Simulation summary

- (110) facet of CuCl, ligand transfer Cl* + CH3COOH → CH3COO* + HCl, which hands CH3COO to a top Cu atom (originally bonded to 3 Cl), cell area 1.60 nm²: r2SCAN+rVV10 (remark: the ligand ends on another atom; the product has a lower form; the whole slab distorted, so it may not be the real surface) O-Cu distance in the product between the atoms that were meant to bond 2.36 Å